harmonic transition-state theory on rev-vdW-DF2 predicts that the reaction Ru(CH2CHCHCH2)(PhEt)* → Ru(CH2CHCHCH2)* + PhEt* on Ru(0001) precovered with 0.6 PhEt per nm² (1.59 nm² cell, PhEt: ethylbenzene) (remark: this method missed its lab check on clean surfaces' barriers; may be too fast, as any rise to the separated fragments isn't counted) has a log10(k_f/s⁻¹) at 200 °C of 11.3, a log10(k_f/s⁻¹) at 300 °C of 11.7, a log10(k_f/s⁻¹) at 400 °C of 11.9 and a log10 of the reactive uptake coefficient at 300 °C, excluding site blocking by the layer of 0.0.